First-principles data

| Compound | Space group | Case | Method | Remark | Formation energy [eV] |
|---|---|---|---|---|---|
| monoclinic Ti$_{5}$CuSb$_{2}$ | C2/c, No. 15 | neutral point defect Sb$_{Cu}$, supercell size: 32 atoms, reference: pure elements | PBEsol | - | -1.48 |
| monoclinic TiMo$_{6}$Al | C2/m, No. 12 | neutral point defect C$_{i}$, supercell size: 24 atoms, reference: pure elements | r2SCAN+D3(BJ)-ATM | - | 0.33 |
| trigonal CsPbIrH$_{6}$ | P3m1, No. 156 | neutral point defect V$_{Pb}$, supercell size: 72 atoms, reference: pure elements | PBEsol | - | 1.73 |
| tetragonal RbLiWO$_{4}$ | I$\bar{4}$, No. 82 | neutral point defect V$_{O}$, supercell size: 28 atoms, reference: pure elements | HSE06 | doubtful: it includes the strain energy of another functional's geometry | 4.88 |